Simulation summary

Compound, Space group, Case, Theory, Mean strain normal to the load axis [%]
tetragonal FePd2PtNi4, "P4mm, #99", "ε_[001] = +0.75%, uniaxial", DFT-PBE, -0.292
rhombohedral RuCo2NiSi8, "R3m, #160", "ε_[11-20] = -1.5%, uniaxial", DFT-r2SCAN, 0.549
trigonal selenium, -, "ε_[11-20] = +1.5%, uniaxial", PBE+D3(BJ), -0.352
tetragonal ordered Hf0.5Zr0.5O2, "P-4m2, #115", "ε_[001] = -0.8%, uniaxial", DFT-PBE, 0.079
chalcopyrite copper aluminum disulfide, -, "ε_[001] = -1%, uniaxial", DFT-PBE, 0.391
tetragonal BiSi2NbO8, "I-4m2, #119", "ε_[001] = +2.25%, uniaxial", DFT-PBE, -0.710
tetragonal ordered Sc0.6In0.4N, "I4/mmm, #139", "ε_[001] = +2.25%, uniaxial", DFT-PBE, -0.568
rhombohedral LiAgCl2, "R-3m, #166", "ε_[1-100] = +1.6%, uniaxial", DFT-PBEsol, -0.575
Pb4SnS3Te2, I4mm, -2% uniaxial strain along [110], DFT (LDA), 0.222
rhombohedral PbCdTe2, "R-3m, #166", "ε_[0001] = -2.4%, uniaxial", DFT-r2SCAN, 0.836
trigonal RuRhCo8, "P3m1, #156", "ε_[11-20] = +2%, uniaxial", DFT-PBE, -0.575
ZrVTe8, P422, -1% uniaxial strain along [110], DFT-PBEsol, 0.213
tetragonal MgMnTe2, "P-4m2, #115", "ε_[001] = -1.2%, uniaxial", DFT-PBE, 0.489
rhombohedral Ti3VC2N2, "R-3m, #166", "ε_[0001] = +1.6%, uniaxial", DFT-PBE, -0.366
chromium gallium carbide MAX phase, "P6_3/mmc, #194", "ε_[1-100] = -1.5%, uniaxial", DFT-PBEsol, 0.356
rhombohedral MnSnSe3, "R3, #146", "ε_[0001] = +1%, uniaxial", DFT-PBE, -0.180